Computed values

[PBE0-D3(BJ)/SMD//B3LYP-D4] the aqueous cleavage of the Si-Ge bond of SiH(GeH3)2-GeH3 (a cluster model of SiGe) by HF2⁻ with NH4⁺, 3 further explicit waters, etchant at 1 mol/L, its parts already together, an alternative to the lowest path found, associative path (remark: this method missed its lab check; ωB97M-V's barriers for Ge and SiGe are far above those from measured etch rates): activation free energy at 25 °C (largest rise from the reactants or any earlier minimum) = 110.1 kJ mol⁻¹
[RPBE//rev-vdW-DF2] reaction CoH(PF3)4* → CoH(PF3)3* + PF3* on the Co/Si termination of CoSi(100) precovered by H at 10.2 per nm², 1.56 nm² cell (remark: only an estimate, as no saddle converged; the reactant is unbound in this method, so this means little): forward activation barrier from the adsorbed reactant = 3.42 eV
[RPBE//r2SCAN+rVV10] F-covered monoclinic ZrO2(-111), 18.0 F atoms/nm², reaction Zr* + 4 F* + 4 Hhfac(g) → Zr vacancy + Zr(hfac)4(g) + 4 HF(g) at a top Zr atom (originally bonded to 6 F; already out on the surface, 6.4 Å from its lattice site), in a rebuilt form of the surface, 1.33 nm² cell (remark: r2SCAN+rVV10 missed its lab check on which materials etch; the last uptake includes an O atom's return to its site; the surface has many rebuilt forms, and lower ones may exist; the surface is metastable, as it has a lower form): overall reaction energy per removed atom = 2.30 eV
[LAK on r2SCAN geometries] fluorine-doped cubic SrTiO3 (space group Pm-3m), 4.17% O-site substitution, 2.1×10²¹ cm⁻³, periodic array of neutral dopants, at the undoped r2SCAN lattice, no spin-orbit coupling (remark: the same calculation in HSE06 missed its lab check; forms that distort the whole host were lower): computed ΔEg on doping (host-like band edges) = 0.216 eV
[r2SCAN+rVV10] single V adatom on one-layer MoSe2 (remark: this method missed its lab check on metal adatoms): E_ads (vs. isolated atom, negative = bound) = -1.959 eV
[r2SCAN] amorphous In-Zn oxide (In:Zn = 5:1), O atom (bonded to 4 In; 2.70 Å from the defect) at an O vacancy with one H 3.7 Å away (charge -1; as H on metal; the missing O was bonded to 3 In; the metals nearest to the vacant site are In at 1.9 Å, In at 2.0 Å, In at 2.4 Å, In at 2.7 Å and Zn at 4.0 Å) (remark: such values missed their lab check; a learned potential made the glass; the structure isn't a minimum in HSE06; it may ionize in a larger cell; metals trap two of the electrons, and in HSE06 such forms are almost never as stable as charge +1): ¹⁷O C_Q = -2.65 MHz, quadrupole asymmetry parameter η = 0.69
[rev-vdW-DF2] COOH adsorbed on Rh(111) precovered with 9.9 F per nm², 1.01 nm² cell (remark: this method missed its lab check on clean surfaces): formation energy w.r.t. H2O(g) + CH4(g) + H2(g) = 1.12 eV, adsorption energy difference from the bare surface (positive if weaker) = -0.04 eV
[rev-vdW-DF2] a-InGaZnO4 surface at a coverage of 6.9 OH/nm², band of the O-H stretch of OH bonded to Ga (one mode per cell) at the reacting site after the step O-SiH2(NHtBu)* + H2O → O-SiH2(OH)* + tBuNH2 (earlier: SiH2(NHtBu)2 binds at O-H and loses NHtBu as tBuNH2), 1.2 nm² cell (remark: not checked against measurements; one small patch, and a learned potential made the glass; the product may have lower forms): IR band intensity per simulation cell (electric field along the surface normal) = 1.9 km/mol